Computed values

monoclinic HfO2 [P21/c], Mg on Hf's site next to Ti on Hf's site, net spin 0 μB at charge -2 and 1 μB at charge -3 by DFT (r2SCAN) (remark: the pair isn't bound at some charges) -> configuration coordinate displacement ΔQ for the -2/-3 transition 1.50 amu^½ Å, maximum displacement of any atom between the q = -2 and q = -3 geometries 0.11 Å
ordered Hf<sub>0.5</sub>Zr<sub>0.5</sub>O<sub>2</sub> [Pc, monoclinic], Sr substituting for Hf (SrHf), total spin moment of 0 μB in the 0 charge state and 1 μB in the -1 charge state by DD-r2SCAN (remark: one charge is never the lowest (negative U)) -> configuration coordinate displacement ΔQ for the 0/-1 transition 6.56 amu^½ Å, maximum displacement of any atom between the q = 0 and q = -1 geometries 0.44 Å
β-Si<sub>3</sub>N<sub>4</sub>, vacancy–C complex (VN–CSi), N site surrounded by 3 Si atoms averaging 1.74 Å away, m<sub>tot</sub>(q = -2) = 1 μB, m<sub>tot</sub>(q = -3) = 0 μB, q = -2 not in its ground-state configuration by hybrid DFT (HSE06) (remark: it has rearranged away from the named sites; the same atoms are lower as another defect) -> configuration coordinate displacement ΔQ for the -2/-3 transition 1.68 amu^½ Å, maximum displacement of any atom between the q = -2 and q = -3 geometries 0.25 Å
alpha-Al<sub>2</sub>O<sub>3</sub>, interstitial Cu atom (Cu<sub>i</sub>), M<sub>tot</sub> = 1 μ_B at q = 0, M<sub>tot</sub> = 0 μ_B at q = -1, metastable state at q = 0 by DD-r2SCAN (remark: one charge is never the lowest (negative U)) -> configuration coordinate displacement ΔQ for the 0/-1 transition 4.28 amu^½ Å, maximum displacement of any atom between the q = 0 and q = -1 geometries 0.63 Å
4H-SiC, Cl–C complex (ClC–CSi), C_h–Si_k site pair, total magnetization 0 μ_B (q = +1) and 1 μ_B (q = 0) by HISS -> configuration coordinate displacement ΔQ for the +1/0 transition 1.57 amu^½ Å, maximum displacement of any atom between the q = +1 and q = 0 geometries 0.27 Å
C [Fd-3m], Ge on C's site next to interstitial H, net spin 1 μB at charge 0 and 0 μB at charge -1, in a metastable form at charge 0 by hybrid DFT (HSE06) (remark: the pair isn't bound at some charges) -> configuration coordinate displacement ΔQ for the 0/-1 transition 0.45 amu^½ Å, maximum displacement of any atom between the q = 0 and q = -1 geometries 0.05 Å
monoclinic ZrO<sub>2</sub>, interstitial C atom (C<sub>i</sub>), M<sub>tot</sub> = 1 μ_B at q = -3, M<sub>tot</sub> = 0 μ_B at q = -4, metastable state at q = -4 by DD-r2SCAN (remark: one charge is never the lowest (negative U); the same atoms are lower as another defect) -> configuration coordinate displacement ΔQ for the -3/-4 transition 5.73 amu^½ Å, maximum displacement of any atom between the q = -3 and q = -4 geometries 0.46 Å
zinc blende GaAs [F-43m, cubic], Rh substituting for Ga (RhGa), total spin moment of 1 μB in the +1 charge state and 2 μB in the 0 charge state by DFT (r2SCAN) (remark: the spin is unsure) -> configuration coordinate displacement ΔQ for the +1/0 transition 2.18 amu^½ Å, maximum displacement of any atom between the q = +1 and q = 0 geometries 0.10 Å